1. La2O3(0001) (hexagonal phase, clean surface), I atom (bonded to 3 La of the surface) of reacted SiH2I2 (split into H2ISi (on La and O) and I (on La)), adsorbate coverage of 0.83 per nm²: r²SCAN on r²SCAN+rVV10 geometries (remark: other products may be lower) net Bader charge of the iodine atom in the ground state -0.73 e